When CO-precovered Rh(111) (9.9 CO per nm²) with adsorbed CH₂CH₂I (lateral cell area: 1.01 nm²) is calculated with rev-vdW-DF2, the net Bader charge on the adsorbate is 0.42 e, the work function change on adsorption is -0.95 eV and the highest harmonic wavenumber of the adsorbate is 3182 cm-1.

When N2 adsorbed on Ru(0001) precovered with 5.9 CH3 per nm² (1.02 nm² cell) is calculated with rev-vdW-DF2, the net Bader charge on the adsorbate is -0.34 e, the work function change on adsorption is 0.41 eV and the highest harmonic wavenumber of the adsorbate is 2058 cm-1.

When CO-precovered Ir(111) (7.8 CO per nm²) with adsorbed CH₃ (lateral cell area: 1.03 nm²) is calculated with rev-vdW-DF2 (remark: the layer rearranges into a higher form than its reference, and a lower one may exist), the net Bader charge on the adsorbate is -0.09 e, the work function change on adsorption is -0.11 eV and the highest harmonic wavenumber of the adsorbate is 3032 cm-1.

When H2 adsorbed on Si-terminated NiSi2(111) precovered with 15.6 Si per nm² (1.15 nm² cell) is calculated with rev-vdW-DF2, the net Bader charge on the adsorbate is -0.01 e, the work function change on adsorption is -0.02 eV and the highest harmonic wavenumber of the adsorbate is 4280 cm-1.